Simulation summary

DFT-HSE06 gives a vacancy–yttrium defect pair (V_{O}–Y_{Al}) in α-Al₂O₃ (charge +1, spin 1/2, about C1 symmetry, nucleus: O with 4 Al at 1.85 to 1.99 Å, 1.95 Å from the atom with the most spin) a smallest-magnitude principal value of the ¹⁷O hyperfine tensor of -31.9 MHz, an oxygen-17 hyperfine interaction tensor eigenvalue with the middle absolute value of -32.0 MHz, a ¹⁷O A-tensor eigenvalue of largest magnitude of -50.5 MHz and a core contribution to the ¹⁷O Fermi contact term of 4.30 MHz.

DFT-HSE06 gives a zirconium–yttrium defect pair (Zr_{Hf}–Y_{Hf}) in o-HfO₂ (space group No. 29) (charge +1, spin 1, about C1 symmetry, nucleus: O with 3 Hf at 2.13 to 2.27 Å and 1 O at 2.34 Å, with the most spin) (remark: the electron may be partly the host's own) a smallest-magnitude principal value of the ¹⁷O hyperfine tensor of 17.1 MHz, an oxygen-17 hyperfine interaction tensor eigenvalue with the middle absolute value of 19.3 MHz, a ¹⁷O A-tensor eigenvalue of largest magnitude of -119 MHz and a core contribution to the ¹⁷O Fermi contact term of 39.9 MHz.

DFT-HSE06 gives Ni on Zr's site in monoclinic ZrO2 (space group P21/c) (charge 0, spin 1, about C1 symmetry, nucleus: O with 1 Ni at 2.10 Å and 3 Zr at 2.10 to 2.22 Å, 2.1 Å from the atom with the most spin) (remark: a lower, rearranged state exists) a smallest-magnitude principal value of the ¹⁷O hyperfine tensor of -20.4 MHz, an oxygen-17 hyperfine interaction tensor eigenvalue with the middle absolute value of -20.5 MHz, a ¹⁷O A-tensor eigenvalue of largest magnitude of -38.4 MHz and a core contribution to the ¹⁷O Fermi contact term of 4.38 MHz.

DFT-HSE06 gives a vacancy–tantalum defect pair (V_{O}–Ta_{Hf}) in HfZrO₄ (space group No. 7) (polar orthorhombic phase, Hf and Zr in alternate (001) planes, charge -2, spin 1/2, on the O site with 1 Hf and 2 Zr at a mean 2.11 Å, about C1 symmetry, nucleus: O with 2 Zr at 2.08 to 2.20 Å, 1 Hf at 2.15 Å and 1 Ta at 2.38 Å, 2.38 Å from the atom with the most spin) a smallest-magnitude principal value of the ¹⁷O hyperfine tensor of -3.31 MHz, an oxygen-17 hyperfine interaction tensor eigenvalue with the middle absolute value of -4.67 MHz, a ¹⁷O A-tensor eigenvalue of largest magnitude of -12.8 MHz and a core contribution to the ¹⁷O Fermi contact term of 1.45 MHz.

DFT-HSE06 gives Ge on La's site in hexagonal La2O3 (space group P-3m1) (charge -2, spin 1/2, about C1 symmetry, nucleus: O with 3 La at 2.24 to 2.33 Å, 2.66 Å from the atom with the most spin) (remark: this charge is never the stable one) a smallest-magnitude principal value of the ¹⁷O hyperfine tensor of -2.74 MHz, an oxygen-17 hyperfine interaction tensor eigenvalue with the middle absolute value of -3.40 MHz, a ¹⁷O A-tensor eigenvalue of largest magnitude of -20.2 MHz and a core contribution to the ¹⁷O Fermi contact term of 4.35 MHz.

DFT-HSE06 predicts that a vacancy–titanium defect pair (V_{O}–Ti_{Mg}) in rock-salt MgO (charge 0, spin 1, about C4v symmetry, nucleus: O with 6 Mg at 2.10 to 2.11 Å, 4.59 Å from the atom with the most spin, mean of 4 alike) has a smallest-magnitude principal value of the ¹⁷O hyperfine tensor of 2.31 MHz, an oxygen-17 hyperfine interaction tensor eigenvalue with the middle absolute value of 2.41 MHz, a ¹⁷O A-tensor eigenvalue of largest magnitude of 2.84 MHz and a core contribution to the ¹⁷O Fermi contact term of -0.14 MHz.